Simulation summary

Q: What does HSE give for Ni12AlP3 (No. 123) (under 3 GPa pressure)?
A: The calculated band gap is 0.00 eV.

Task: estimate the HSE06+D3 result for IBr3 (P-1) (at 4 GPa).
Answer: calculated band gap 1.80 eV

Task: estimate the r2SCAN+SOC result for Zr2WTi2C5 (No. 166).
Answer: calculated band gap 0.00 eV

Q: What does HSE give for Cs2InCrBr6 (No. 225) (remark: not the ground state)?
A: The calculated band gap is 1.66 eV.